| Crystal | Space group | Case | Method | Result |
|---|---|---|---|---|
| SrV2O5 | Pmmn | at 300 K | r2SCAN+U | median vg of heat-carrying phonons along the κ_max direction 2.5 km s⁻¹; median τ of heat-carrying phonons along the κ_max direction 9.1 ps |
| V2O3F | Amm2 | at 300 K | r2SCAN+U | median vg of heat-carrying phonons along the κ_max direction 3.5 km s⁻¹; median τ of heat-carrying phonons along the κ_max direction 4.7 ps |
| α-vanadyl sulfate | P4/n | at a temperature of 600 K | r2SCAN+U+rVV10 | median group speed of heat-carrying modes in the direction of poorest heat conduction 2.2 km s⁻¹; median relaxation time of heat-carrying phonons along the lowest-κ direction 2.0 ps |
| InGeS3 | C2/m | at a temperature of 300 K | r2SCAN+rVV10 | median group speed of heat-carrying modes in the direction of poorest heat conduction 1.5 km s⁻¹; median relaxation time of heat-carrying phonons along the lowest-κ direction 30 ps |
| RbTbZnTe3 | Cmcm | at a temperature of 300 K | r2SCAN+rVV10 | median vg of heat-carrying phonons along the κ_max direction 1.2 km s⁻¹; median τ of heat-carrying phonons along the κ_max direction 11 ps |
| AgGeTeO6 | C2/c | at a temperature of 300 K | r2SCAN | median vg of heat-carrying phonons along the κ_max direction 2.4 km s⁻¹; median τ of heat-carrying phonons along the κ_max direction 17 ps |
| La2Hf2O5S2 | I4/mmm | at a temperature of 300 K | r2SCAN | median group speed of heat-carrying modes in the direction of poorest heat conduction 2.0 km s⁻¹; median relaxation time of heat-carrying phonons along the lowest-κ direction 50 ps |
| KEuPdO3 | C2/m | at 300 K | r2SCAN | median vg of heat-carrying phonons along the κ_max direction 2.4 km s⁻¹; median τ of heat-carrying phonons along the κ_max direction 7.5 ps |